DFT results

r2SCAN meta-GGA predicts that Co₅In₁₁ (space group P2/m) has an E_compound − E_competing phases of 42 meV/atom and a D(EF) of 0.12 per eV per atom.
r2SCAN meta-GGA predicts that BeGa₂SnAs₄ (space group I4̄2m) has an E_compound − E_competing phases of -1 meV/atom.
r2SCAN meta-GGA predicts that LiAgGe₂Cl₆ (space group Pa3̄) has an E_compound − E_competing phases of 22 meV/atom.
r2SCAN+rVV10 gives CdBi₄ (space group P2₁/c) (remark: with spin-orbit coupling) an E_compound − E_competing phases of 94 meV/atom.
r2SCAN meta-GGA gives Na₂Al₄O₇ (space group P1̄) an E_compound − E_competing phases of 41 meV/atom.
r2SCAN meta-GGA predicts that Ba2C12HF (space group P-6m2) has an E_compound − E_competing phases of 6 meV/atom.
r2SCAN+U predicts that Cu₂ZnNiO₄ (space group P4₁22) has an E_compound − E_competing phases of 73 meV/atom.
r2SCAN meta-GGA predicts that Ag₃Au₂In (space group P3̄m1) (remark: with spin-orbit coupling) has an E_compound − E_competing phases of 43 meV/atom.
r2SCAN+rVV10 predicts that Si₃B₄O₁₂ (space group P1) has an E_compound − E_competing phases of 47 meV/atom.
r2SCAN+U gives Ni3PdPt2O9 (space group P-3) an E_compound − E_competing phases of 5 meV/atom.
r2SCAN meta-GGA gives Ca2YC6 (space group C2/m) an E_compound − E_competing phases of 78 meV/atom and a D(EF) of 0.15 per eV per atom.
r2SCAN+U predicts that MnTiSiO₅ (space group P1̄) has an E_compound − E_competing phases of 25 meV/atom.
r2SCAN meta-GGA gives monoclinic BaBiO3 (space group C2/m) an E_compound − E_competing phases of -21 meV/atom.
r2SCAN meta-GGA predicts that KCaCrO₄F (space group C2/c) has an E_compound − E_competing phases of 33 meV/atom.
r2SCAN meta-GGA gives vanadium dioxyfluoride (space group P2₁/c) an E_compound − E_competing phases of 5 meV/atom.
r2SCAN+rVV10 gives HgGa₂Si₆S₂ (space group P3̄m1) (remark: with spin-orbit coupling) an E_compound − E_competing phases of 57 meV/atom.